First-principles data

Q: What does r²SCAN-D4/SMD//B3LYP-D4 with 12 explicit outer waters give for the aqueous equilibrium [HfCl2(OH)2(H2O)2] + Cl⁻ + H⁺ ⇌ [HfCl3(OH)(H2O)2] + H2O (remark: not checked against measurements, and ωB97M-V/SMD's mean absolute error on binding constants is 1.8 log units)?
A: The log10 of the equilibrium constant at 25 °C is -1.2.

Task: estimate the r²SCAN+rVV10 result for SiMe2(NMe2)2 adsorbed on bare RuO2(110) (coverage 0.85 per nm², intact) (remark: the slab's magnetism is unchecked; the slab's magnetism is probably much exaggerated; at best metastable, as a reacted form is lower in r2SCAN+rVV10).
Answer: net Bader charge on the adsorbate 0.36 e, work function change on adsorption -1.52 eV and magnitude of the adsorbate's Hirshfeld spin moment 0.00 μB

Q: What does HSE06 ΔSCF on r²SCAN+rVV10 geometries give for an N atom (bonded to 2 H and N) of gaseous tert-butylhydrazine (tBuNHNH2) (isolated molecule)?
A: The core-level N 1s binding energy (from the vacuum level, calibrated to one measured line) is 405.47 eV and the core-level N 1s binding-energy shift (relative to N bonded to 3 H in gaseous NH3) is -0.05 eV.

Q: What does r²SCAN on HSE06 geometries give for substitutional As on the O site in m-ZrO₂ (charge 0, spin 1/2, on the O site with 3 Zr at a mean 2.09 Å, about C1 symmetry, nucleus: O with 3 Zr at 2.03 to 2.29 Å, 2.62 Å from the atom with the most spin) (remark: this charge is never the stable one)?
A: The quadrupole coupling eQVzz/h of ¹⁷O is -0.46 MHz and the net spin on the atom (in its Voronoi cell) is 0.077 electrons.

Q: What does transition-state theory on r²SCAN+rVV10 give for the reaction N-H* + SiHCl3 → N-SiHCl2* + HCl on amorphous Si3N4 with 4.3 NH2 and 4.3 NH per nm² (1.16 nm² cell, gas at 10 Pa) (remark: this method missed its lab check on sticking probabilities; its edge-sharing tetrahedra may be unusually reactive; one patch of a glass that a learned potential made; the slab has a lower form)?
A: The log10 of the reaction probability per collision (250 °C) is -1.8.

Q: What does r²SCAN+rVV10 give for the reaction Si-N + H2O → Si-OH + H-N of one molecule with one Si-N bond in Si₂₈B₂₄N₅₄C₈H₁₀ model of amorphous SiBCN with 8 at.% hydrogen (mean over 3 typical bonds) (remark: barely checked against measurements; the glass is a bond-switching model; this glass's gap and easiest reactions may be those of defects; probably about 0.2 eV too low, to judge by coupled cluster on molecules; many such bonds gave no path; at some sites the attacked bond doesn't fully break)?
A: The transition-state energy (relative to the free gas and the empty glass) is 1.99 eV.

Q: What does ωB97M-V//r²SCAN+rVV10 give for the etch step (*O)3Si(OH) + HCl(g) + H2O(g) → (*O)3SiCl + H2O(g) + H2O(g) (HCl replacing OH, with H2O as the proton's relay) on amorphous SiO2 with 4.1 OH per nm² (at a site where one Si atom starts bonded to O at 1.59, O at 1.61, O at 1.64, O at 1.65 Å, 1.45 nm² cell) (remark: r2SCAN+rVV10 missed its lab check on barriers; a higher saddle may lie on the way; one patch of a glass that a learned potential made; one site of one small amorphous model; the saddle covers only a later part of the step; the surface is metastable, as it has a lower form)?
A: The activation barrier (from the adsorbed state) is 1.09 eV, the transition-state energy (relative to the separated reactants) is 0.08 eV and the overall barrier (largest rise from any state to a later one, desorption included) is 1.45 eV.

Task: estimate the ωB97M-V//r²SCAN+rVV10 result for the reaction Si-H* + Si3H8 → Si-SiH3* + SiH3(SiH3) on Si(100)-2×1:H, with a single H on every dimer atom (1.18 nm² cell) (remark: r2SCAN+rVV10 missed its lab check on barriers).
Answer: activation barrier (from the adsorbed state) 2.67 eV and transition-state energy (relative to the separated reactants) 2.05 eV

Task: estimate the PBEsol result for monoclinic (P21/c) ZrO2 with Ga on 6.25% of the cation sites and compensating vacancies on 1.56% of the O sites (clamped to the polar phase's (001) plane at 0% biaxial strain, in its own lowest orientation, one quasi-random Zr30Ga2O63 cell) (remark: not checked against measurements).
Answer: calculated band gap (counting any defect levels) 3.6 eV

Task: estimate the PBEsol result for the band of the Si-O stretch of O bonded to Hf and Si (one mode per cell) at the reacting site after the step O-H* + SiMe2(NMe2)2 → O-SiMe2(NMe2)* + HNMe2 on hydroxylated (1̄11) face of monoclinic-phase HfO₂ with singly coordinated OH at 2.3 nm⁻² and bridging OH at 2.3 nm⁻² (1.3 nm² cell) (remark: not checked against measurements; the product may have lower forms).
Answer: infrared intensity (per cell, field normal to the surface) 130 km/mol

Q: What does rev-vdW-DF2 give for nitrogen incorporated at one Si lattice site 0.5 Å beneath the Si-terminated (112) surface of WSi₂ (tetragonal) (N relaxes off the site) (remark: this method missed its lab check on pure metals)?
A: The substitution energy (N taken from gaseous NH3 minus 3/2 H2, Si returned to solid Si) is 1.87 eV and the segregation energy (from the like site 4.4 Å deep, negative if this site is favored) is -2.05 eV.

Q: What does r²SCAN+rVV10 on rescaled rev-vdW-DF2 geometries give for Pt(111) with one Pt atom 2.3 Å below the surface replaced by Ta (remark: the same calculation in rev-vdW-DF2 missed its lab check on pure metals)?
A: The substitution energy (Ta taken from solid Ta, Pt returned to solid Pt) is -4.16 eV and the segregation energy (from the like site 4.6 Å deep, negative if this site is favored) is -0.32 eV.

Task: estimate the harmonic transition-state theory on r²SCAN+rVV10//rev-vdW-DF2 result for CH₃CHCH₂(ads) → CH₃CHCH(ads) + H(ads) on the Mo(110) surface (remark: the same calculation in rev-vdW-DF2 missed its lab check on barriers).
Answer: log10 of the forward rate constant in s⁻¹ (200 °C) 9.9, log10 of the forward rate constant in s⁻¹ (300 °C) 10.5, log10 of the forward rate constant in s⁻¹ (400 °C) 11.0, log10 of the backward rate constant in s⁻¹ (300 °C, per site at unit coverages) 4.2 and log10 of the reaction probability per collision from the gas (300 °C) 0.0

Q: What does PBEsol give for a single adatom of Cu on Ru(0001) with one quarter of its top-layer sites taken by Ag (remark: not checked against measurements; the added element's arrangement is assumed)?
A: The hopping diffusion barrier in the easiest direction is 0.484 eV.

Q: What does r²SCAN-D4//ωB97X-D3(BJ) give for gaseous Ru(dmpd) (name: (2,4-dimethylpentadienyl)ruthenium)?
A: The electronic energy of the quartet relative to the doublet is 0.22 eV.

Task: estimate the HSE06 on r²SCAN geometries result for 4H-SiC (P63mc) with Te on 6.25% of the C sites (3.0×10²¹ cm⁻³) (periodic array of neutral dopants, site beside 4 Si (hexagonal), at the undoped r2SCAN lattice, site symmetry 3m, no spin-orbit coupling) (remark: not checked against measurements; another form is close in energy, and other methods may prefer it; the conduction band edge is ill-defined).
Answer: shift on doping of the lowest level into which the conduction band edge splits -0.488 eV, spectral weight of the lowest level into which the conduction band edge splits 16 %, shift on doping of the second-lowest level into which the conduction band edge splits -0.099 eV, spectral weight of the second-lowest level into which the conduction band edge splits 36 %, shift on doping of the third-lowest level into which the conduction band edge splits 0.248 eV and spectral weight of the third-lowest level into which the conduction band edge splits 28 %